Task: estimate the DFT (PBE) result for Al2As5Ga2In in R3m, no. 160 (remark: doubtful: it includes the strain energy of another functional's geometry).
Answer: heat of formation -0.4 eV/atom

Q: What does PET-MAD-S 1.6 (machine-learned potential) give for Cs2Pd2PtS4 in Fmmm?
A: The incompressibility is 25 GPa.